[PBEsol] Be2GeTiP4 (space group #82): elastic constant C33 = 122.3 GPa, elastic constant C44 = 25.46 GPa, isotropic Poisson ratio (VRH) = 0.365, polycrystalline longitudinal sound velocity = 6.240 km/s, polycrystalline transverse sound velocity = 2.877 km/s, Θ_D (elastic) = 369.7 K
[r²SCAN+D3(BJ)-ATM] InTlRb2O4 (space group #10), under biaxial strain of -2% in the (010) plane: average volume per atom = 15.7 A^3/atom
[DD-PBE0] orthorhombic BeSiN2 (space group #33), at 2.5 gigapascals: calculated min. direct gap = 7.309 eV
[PBEsol] rocksalt YN, uniaxial ε_[001] = +3%, ε_⊥ = 0: lowest optical phonon frequency at Γ (imaginary shown as negative) = -83.43 cm⁻¹
[evGW@r²SCAN] Al2In2P3Sb (space group #160), under biaxial strain of -1% in the (11-20) plane: calculated energy gap = 1.49 eV
[HSE06] Pd3NiIr4Si4 (space group #121): density of states within about 0.4 eV of the Fermi energy = 0.443 states/eV per atom
[vdW-DF-C09] VZnSe2 (space group P-4m2), on the lattice of VMnSe2: net spin moment = 0.00 μB/atom
[HSE06] fluorite-type NiSi2, under biaxial strain of +0.75% in the (110) plane: density of states within about 0.2 eV of the Fermi energy = 0.239 states/eV per atom, average Fermi velocity = 7.589 10⁵ m/s, strain energy = 1.129 meV atom⁻¹, average in-plane normal stress (+ tensile, − compressive) = 2.022 GPa
[HSE06] Sn2AgMgSr (space group #119), +1.5% axial strain in the [001] direction: average volume per atom = 26.9 A^3/atom
[PBEsol+D3(BJ)] AuSrBaP (space group #216): m_h* (harmonic average over directions) = 0.198 m_0
[PBEsol] Pd4Ag3Au (space group R-3m): incompressibility = 167 GPa
[DD-r²SCANH] ordered Ga0.5Al0.5Sb (space group #25): calculated energy gap = 1.27 eV
[HSE06] CuAu-type IrNb, -1.5% axial strain in the [100] direction: density of states within about 0.2 eV of the Fermi energy = 0.663 states/eV per atom, average Fermi velocity = 7.444 10⁵ m/s
[MGGAC] ordered MgS0.25Se0.75 (space group #160): calculated energy gap = 4.22 eV
[LDA] Sn5PbS6 (space group #12): average volume per atom = 23.3 A^3/atom
[PBEsol] SrCaAgBi (space group F-43m) (remark: without LO-TO splitting): highest phonon wavenumber at q = 0 (without LO–TO splitting) = 145 cm⁻¹
[PBEsol] AlAgTeSe (space group #24): incompressibility = 54 GPa
[r2SCAN] Zn3Cd2Se4Te (space group #44): lowest optical phonon frequency at Γ (imaginary shown as negative) = 33.82 cm⁻¹
[LDA] In2Rh (space group #225): enthalpy of formation = -0.33 eV per atom
[PET-OMAD-S (machine-learned potential)] Al2In2P3As (space group #160), under biaxial strain of -1.5% in the (0001) plane: lowest optical phonon frequency at Γ (imaginary shown as negative) = 35.89 cm⁻¹
[MS-B86bl] TaGe (space group Cmcm): average volume per atom = 16.5 A^3/atom
[rVV10] C2BrNO (space group #2): average volume per atom = 18.4 A^3/atom
[rev-vdW-DF2] Pt2ZnSi2 (space group #12): enthalpy of formation = -0.44 eV per atom
[WC] Pd2Nb (space group #69): density of states within about 0.4 eV of the Fermi energy = 0.697 states/eV per atom